Simulation summary

compound  space group  case  functional  result
trigonal In2AlBi3  No. 156  cell parameters taken from In2AlSb3  r²SCAN  density of states within about 0.2 eV of the Fermi level 0.021 states/eV per atom; shear modulus (Hill average) 19.30 GPa; Young's modulus (Hill average) 52.07 GPa; elastic constant C11 87.27 GPa; elastic constant C12 44.20 GPa; elastic constant C13 39.78 GPa
tetragonal Zn3SeTe2  No. 119  -1.2% uniaxial strain parallel to [001]  GGA-PBEsol  lowest optical phonon at the zone centre (negative if imaginary) 50.63 cm⁻¹